DFT results

In$_{4}$Sb$_{3}$Se (space group I-42m, tetragonal), (103) surface; r²SCAN+rVV10; surface energy: 0.46 J/m2